Computed values

Y2MgSe4 (Fd-3m, no. 227); r2SCAN+SOC; undoped Seebeck coefficient with scattering by density of states (900 K): -872 μV/K
Zn3In2S6 (P3m1, no. 156); r2SCAN+SOC (remark: The undoped crystal's own electrons and holes change the coefficient by 10 μV/K or more up to 10¹⁹ per cm³ at 600 K and up to 10¹⁹ at 900 K, and the second set's often at heavier doping and lower temperature too. Those values, of which some even have their sign reversed, hang on the gap, and on giving electrons and holes the same relaxation time. r2SCAN usually makes a gap too narrow. HSE06 gives these bands a gap of 0.74 eV); undoped Seebeck coefficient with scattering by density of states (300 K): -533 μV/K; undoped Seebeck coefficient with scattering by density of states (600 K): -273 μV/K; undoped Seebeck coefficient with scattering by density of states (900 K): -185 μV/K
CaAg2GeSe4 (I222); r2SCAN+SOC (remark: The undoped crystal's own electrons and holes change the coefficient by 10 μV/K or more up to 10¹⁸ per cm³ at 300 K, up to 10¹⁹ at 600 K and up to 10¹⁹ at 900 K, and the second set's often at heavier doping and lower temperature too. Those values hang on the gap, and on giving electrons and holes the same relaxation time. r2SCAN usually makes a gap too narrow. HSE06 gives these bands a gap of 0.63 eV); undoped Seebeck coefficient with scattering by density of states (300 K): 84 μV/K; undoped Seebeck coefficient with scattering by density of states (600 K): 72 μV/K; undoped Seebeck coefficient with scattering by density of states (900 K): 73 μV/K
TlDyS2 (R-3m, no. 166); r2SCAN+SOC; undoped Seebeck coefficient with scattering by density of states (900 K): 899 μV/K
Hg2Cd3SeS4 (I-4m2); r2SCAN+SOC (remark: The undoped crystal's own electrons and holes change the coefficient by 10 μV/K or more up to 10¹⁸ per cm³ at 600 K and up to 10¹⁹ at 900 K, and the second set's often at heavier doping and lower temperature too. Those values, of which some even have their sign reversed, hang on the gap, and on giving electrons and holes the same relaxation time. r2SCAN usually makes a gap too narrow. HSE06 gives these bands a gap of 0.99 eV); undoped Seebeck coefficient with scattering by density of states (300 K): -793 μV/K; undoped Seebeck coefficient with scattering by density of states (600 K): -371 μV/K; undoped Seebeck coefficient with scattering by density of states (900 K): -237 μV/K
orthorhombic ruthenium diboride; r2SCAN+SOC (remark: The undoped crystal's own electrons and holes change the coefficient by 10 μV/K or more up to 10²¹ per cm³ at 300 K, up to 10²¹ at 600 K and up to 10²¹ at 900 K, and the second set's often at heavier doping and lower temperature too. Those values, of which some even have their sign reversed, hang on the overlap, and on giving electrons and holes the same relaxation time. r2SCAN can close a real gap. HSE06 gives these bands no gap); undoped Seebeck coefficient with scattering by density of states (300 K): 10 μV/K; undoped Seebeck coefficient with scattering by density of states (600 K): 17 μV/K; undoped Seebeck coefficient with scattering by density of states (900 K): 20 μV/K
MoTe2 (P-6m2); HSE06+SOC; undoped Seebeck coefficient with scattering by density of states (600 K): 353 μV/K; undoped Seebeck coefficient with scattering by density of states (900 K): 189 μV/K
Ca3P4 (Fdd2, no. 43); r2SCAN+SOC (remark: The undoped crystal's own electrons and holes change the coefficient by 10 μV/K or more up to 10¹⁹ per cm³ at 900 K, and the second set's often at heavier doping and lower temperature too. Those values hang on the gap, and on giving electrons and holes the same relaxation time. r2SCAN usually makes a gap too narrow. HSE06 gives these bands a gap of 1.47 eV); undoped Seebeck coefficient with scattering by density of states (600 K): -780 μV/K; undoped Seebeck coefficient with scattering by density of states (900 K): -515 μV/K